- gaseous SiF3(OiPr), name: trifluoro(isopropoxy)silane: binary-encounter-Bethe (BEB) theory on Hartree-Fock orbitals with an ωB97M-V threshold (remark: not checked against measurements) total electron impact ionisation cross-section at 12 eV 0.0419 Å², total electron impact ionisation cross-section at 15 eV 0.407 Å², total electron impact ionisation cross-section at 20 eV 2.26 Å², total electron impact ionisation cross-section at 30 eV 6.59 Å², total electron impact ionisation cross-section at 50 eV 11.1 Å², total electron impact ionisation cross-section at 70 eV 12.7 Å²
- clean (110) surface of tungsten, reaction [CH3S]* + HfCl4 → Cl* + [CH3S]HfCl3 at a full inhibitor layer of methanethiol (bound by MeSH → CH3S* + ½ H2; 8.1 per nm²), less one molecule per cell,, cell footprint 1.48 nm², gas pressure set to 10 Pa: transition-state theory on rev-vdW-DF2//r2SCAN+rVV10 (remark: not checked against measurements; a lower path may exist; the reference layer relaxed to a lower form; with estimated vibrations) base-10 logarithm of the per-site net rate in s⁻¹ at 150 °C, assuming no competing reactions -13.3, base-10 logarithm of the per-site net rate in s⁻¹ at 250 °C, assuming no competing reactions -11.1, base-10 logarithm of the per-site net rate in s⁻¹ at 350 °C, assuming no competing reactions -9.5
- Br atom loss from gaseous SiCl2Br to form SiCl2: CCSD(T)//ωB97X-D3(BJ) (remark: not checked against measurements) 0 K bond dissociation energy 2.06 eV
- Ru-for-Ta substitution in amorphous TaN, average over sites: PBEsol on r2SCAN geometries (remark: not checked against measurements; a learned potential made the glass; some hops don't start from their lowest state; sites were chosen for an easy hop of the host's atom) ΔE‡ for the hop into a neighboring Ta vacancy 0.59 eV